First-principles data

Q: What does LDA give for cubic Ca$_{4}$SO$_{3}$ (space group Pm$\bar{3}$m) (remark: doubtful: it includes the strain energy of another functional's geometry)?
A: The energy of mixing ΔE$_{mix}$ (reference states: CaS and CaO, both in space group Fm$\bar{3}$m) is 267.2 meV/atom.